Computed values

We ran r²SCAN+rVV10 with HSE06 band edges on B4C (010) (Cm) grown on As2Te3 (100) (C2/m) and found that its valence band discontinuity ΔE_v (positive if higher in B4C) is -1.18 eV and its conduction band discontinuity ΔE_c (positive if higher in B4C) is 1.94 eV.
We ran r²SCAN+rVV10 with HSE06 band edges on Al4C3 (0001) (R-3m) grown on NaBiO3 (0001) (R-3) and found that its valence band discontinuity ΔE_v (positive if higher in Al4C3) is 2.57 eV and its conduction band discontinuity ΔE_c (positive if higher in Al4C3) is 2.08 eV.